First-principles data

A neutral vacant calcium site (Va$_\text{Ca}$) in Ca$_{2}$Ir$_{2}$Al [C2/c] (Ca-rich) was studied in DFT (r2SCAN), where its defect formation energy equals 3.45 eV. Within r²SCAN+U, a neutral O vacancy in LiTiVO4 [P43] (O-rich) is found to have a defect formation energy of 5.79 eV.